Calculated properties

We ran HISS on hexagonal ScRh$_{3}$B$_{2}$ [P6/mmm, hexagonal] and found that its volume is 12.3 Å³/atom. We ran r2SCAN+D3(BJ) on TiPt3S6Se2 [P3m1] and found that its density is 6.907 g/cm³, its mean distance to the nearest neighbour is 2.422 Å, its lattice constant a is 3.558 Å, its lattice constant c is 21.56 Å and its mean distance from the Ti site to its 6 nearest neighbours is 2.454 Å. When tetragonal VPt$_{3}$Zn$_{2}$ [P4/mmm, tetragonal] is calculated with rev-vdW-DF2, the volume is 14.4 Å³/atom. We ran PBEsol on tetragonal GdCo$_{2}$Ge$_{2}$ [I4/mmm, tetragonal] (remark: not the ground state) and found that its calculated band gap is 0.00 eV. We ran PBEsol on rhombohedral BaRu$_{2}$Sn [R$\bar{3}$m, rhombohedral] and found that its density of states within about 0.2 eV of the Fermi level is 0.961 states/eV per atom, its mean Fermi velocity is 2.453 10⁵ m/s, its spin polarisation near the Fermi level is -7.61 %, its shear modulus (Hill average) is 27.21 GPa, its Young's modulus (Hill average) is 73.37 GPa and its elastic constant C11 is 202.1 GPa. We ran mBJ on orthorhombic Ga$_{2}$Al$_{3}$P$_{3}$As$_{2}$ [Imm2, orthorhombic] and found that its hole mass (harmonic mean over directions) is 0.367 m_e. We ran HISS on monoclinic AlB$_{2}$AsPSb [Cm, monoclinic] and found that its calculated band gap is 1.29 eV. When cubic NaLi$_{2}$As [Fm$\bar{3}$m, cubic] is calculated with vdW-DF-cx, the hole mass (harmonic mean over directions) is 0.279 m_e, the shear modulus (Hill average) is 22.71 GPa, the Young's modulus (Hill average) is 54.83 GPa, the elastic constant C11 is 59.26 GPa and the elastic constant C12 is 17.16 GPa.